First-principles data

At the r2SCAN+U level, the (101) surface of K3WO5 (P4/nmm) (on: anion) shows an E_ads(H) on an anion of -2.69 eV.

According to r2SCAN meta-GGA, a (010)-oriented Sr4Ni3O10 surface (P21/c, #14) (on: anion) has an E_ads(H) on an anion of -2.47 eV.

At the r2SCAN+U level, a (112)-oriented Y2NiMnO6 surface (P21/c, #14) (on: anion) shows an E_ads(H) on an anion of -1.88 eV.

According to r2SCAN meta-GGA, a (110)-oriented AgS2O7 surface (C2/c, #15) (on: anion) has an E_ads(H) on an anion of -1.23 eV.